compound  symmetry  theory  remark  energy of mixing from CdAs2 and CdP2 in the I4122 structure [meV/atom]
CdAsP  I212121  hybrid DFT (HSE06)  doubtful: it includes the strain energy of another functional's geometry  23.55